formula, symmetry, system, functional, remark, energy of formation [eV]
SnGe2SSe2, P3m1, "neutral Sn vacancy (next to 6 Se), 36-atom cell, from the pure elements", MACE-MPA-0 (machine-learned potential), -, 0.32
TaNb4Cu4Si4 (tantalum niobium copper silicide), "I4/m, tetragonal", "neutral point defect V_Cu, 26-atom cell, chemical potentials of the pure elements", HSE06, doubtful: it includes the strain energy of another functional's geometry, 1.41
HfSe5, Cmcm, "neutral Se vacancy (6-fold site), 36-atom cell, Hf-rich", HSE06+D3(BJ), doubtful: it includes the strain energy of another functional's geometry, 0.59
Sr3Pd4Sb4 (strontium palladium antimonide), "Pmmm, orthorhombic", "neutral point defect Pd_Sb (10-fold site), 33-atom cell, chemical potentials of the pure elements", r2SCAN+SOC, doubtful: it includes the strain energy of another functional's geometry, 1.62
Sr-Pd-In compound SrPd6In6, "C2/m, monoclinic", "neutral point defect V_In (site 3 of 3), 26-atom cell, chemical potentials of the pure elements", PET-OMat-S (machine-learned potential), -, 1.48
Ni-Au-In compound Ni2AuIn, "P4/mmm, tetragonal", "neutral point defect V_Ni, 32-atom cell, chemical potentials of the pure elements", PBEsol, -, 0.50
NbSi2 (niobium silicide), "P3_112, trigonal", "neutral point defect Nb_Si, 27-atom host supercell, Si-rich regime", r2SCAN+rVV10, doubtful: it includes the strain energy of another functional's geometry, 3.78
La5SnGe2 (lanthanum tin germanide), "Fmmm, orthorhombic", "neutral point defect V_Ge, 32-atom cell, chemical potentials of the pure elements", HSE06, doubtful: it includes the strain energy of another functional's geometry, 2.85
LaPdZnGe2 (lanthanum palladium zinc germanide), "I-4m2, tetragonal", "neutral point defect Zn_Pd, 25-atom cell, chemical potentials of the pure elements", rev-vdW-DF2, doubtful: it includes the strain energy of another functional's geometry, 1.20
W3MoN4 (tungsten molybdenum nitride), "Pmn2_1, orthorhombic", "neutral point defect B_i, 32-atom cell, chemical potentials of the pure elements", r²SCAN, doubtful, 2.13
Mg2AlBiO6, R3, "neutral Mg vacancy (site 2 of 2), 40-atom cell, from the pure elements", PBEsol+D3(BJ), doubtful: it includes the strain energy of another functional's geometry, 9.25
Mg-Pd-Zn compound MgPd2Zn, "P4/mmm, tetragonal", "neutral point defect Pd_Zn, 32-atom cell, chemical potentials of the pure elements", r2SCAN-L, doubtful: it includes the strain energy of another functional's geometry, 0.71
Li2IrSi3 (lithium iridium silicide), "P6_3/mmc, hexagonal", "neutral point defect N_i, 36-atom cell, chemical potentials of the pure elements", r²SCAN, -, 0.34
Zr4Ag, I4/mmm, "neutral C interstitial, 25-atom cell, Zr-rich", MACE-MPA-0 (machine-learned potential), -, -1.47
HfZr4TiN6 (hafnium zirconium titanium nitride), "P3m1, trigonal", "neutral point defect V_Zr (site 2 of 4), 36-atom cell, chemical potentials of the pure elements", r²SCAN, -, 2.87
Hg2O4S, "P2/c, monoclinic", "neutral point defect V_Hg, 28-atom cell, chemical potentials of the pure elements", r2SCAN+D3(BJ), -, 2.39
Hf-Zr-Rh compound Hf3ZrRh2, "P4/mmm, tetragonal", "neutral point defect V_Hf (13-fold site), 24-atom cell, chemical potentials of the pure elements", PET-OMat-S (machine-learned potential), -, 2.21
BeCdZn2S4 (beryllium cadmium zinc sulfide), "Cm, monoclinic", "neutral point defect V_Be (site 2 of 2), 32-atom cell, chemical potentials of the pure elements", r²SCAN, -, 4.22
TiWCo8Al2, P3m1, "neutral Co vacancy (site 4 of 4), 36-atom cell, from the pure elements", PBEsol, -, 1.41
CN4NbTi4, "I4/mmm, tetragonal", "neutral point defect V_N (next to 6 Ti), 50-atom cell, chemical potentials of the pure elements", PBEsol, -, 2.70
BaMg2MnSe4, P21/m, "neutral Mn vacancy, 32-atom cell, from the pure elements", r²SCAN, doubtful: it includes the strain energy of another functional's geometry, 2.43
Zr-Pt-In compound Zr6PtIn, "Pm-3, cubic", "neutral point defect V_In, 32-atom cell, chemical potentials of the pure elements", PBEsol, -, 3.87
Cd4Se3Te, P3m1, "neutral Cd interstitial, 48-atom cell, from the pure elements", r²SCAN, -, 1.66
Mg-Ga compound Mg3Ga13, "Amm2, orthorhombic", "neutral point defect V_Mg (next to 10 Ga and 2 Mg), 32-atom host supercell, Mg-rich regime", PBEsol, -, 0.55
Fe-Co-Ga compound FeCo2Ga, "P4/mmm, tetragonal", "neutral point defect V_Ga, 32-atom cell, chemical potentials of the pure elements", r²SCAN, -, 3.15
MnO6SrTe, "P312, trigonal", "neutral point defect O_i, 27-atom cell, chemical potentials of the pure elements", HSE06, -, 2.05
Mn-Co-Sn compound MnCo2Sn, "P4/mmm, tetragonal", "neutral point defect Sn_Mn, 32-atom cell, chemical potentials of the pure elements", r²SCAN, -, 0.81
AlIn4P2Sb3, "P1, triclinic", "neutral point defect H_i, 30-atom cell, chemical potentials of the pure elements", SOGGA11, doubtful: it includes the strain energy of another functional's geometry, 0.98
BCo6Ge2, "P-62m, hexagonal", "neutral point defect B_Ge, 27-atom cell, chemical potentials of the pure elements", r2SCAN+rVV10, doubtful: it includes the strain energy of another functional's geometry, 0.19
HfZnGa2, P4/mmm, "neutral Ga vacancy, 32-atom cell, from the pure elements", PBEsol, -, 1.27
CaAu6Si2, P4/mmm, "neutral Si-on-Au antisite (8-fold site), 36-atom cell, from the pure elements", HSE06, doubtful: it includes the strain energy of another functional's geometry, 0.78
AlAsGa3P3, "Pm, monoclinic", "neutral point defect Ga_P (next to 2 Al and 2 Ga), 32-atom cell, chemical potentials of the pure elements", WC, doubtful: it includes the strain energy of another functional's geometry, 3.08